Calculated properties

Calculations on Nd3NiGaSe7 (space group P63) with r2SCAN shifted to the HSE06 gap yield a n_o(589 nm) of 2.94 and a refractive index for 589 nm light polarised parallel to the c-axis of 3.03.
Calculations on MnSb₄O₆Cl₂ (space group P2₁2₁2₁) with r2SCAN+U shifted to the HSE06 gap yield a RI at 589 nm (along a) of 2.22, a refractive index along the b axis at 589 nm of 2.15 and a refractive index for 589 nm light polarised parallel to the c-axis of 2.16.
Calculations on CuSnH₂F₈ (space group P1̄) with r2SCAN+rVV10 shifted to the HSE06 gap yield a refractive index for 589 nm light polarised at an angle of 45° to the a-axis of 1.40, a refractive index at 589 nm in another direction 45° from the a axis of 1.45 and a refractive index at 589 nm at 46° to the c axis of 1.49.
Calculations on FeTiO3 (space group Cmcm) with r2SCAN+U shifted to the HSE06 gap yield a RI at 589 nm (along a) of 1.95, a refractive index along the b axis at 589 nm of 2.08 and a refractive index for 589 nm light polarised parallel to the c-axis of 1.97. Experiment gives FeTiO3 (ilmenite, R-3) a refractive index of 2.7 (at 589 nm, in the basal plane).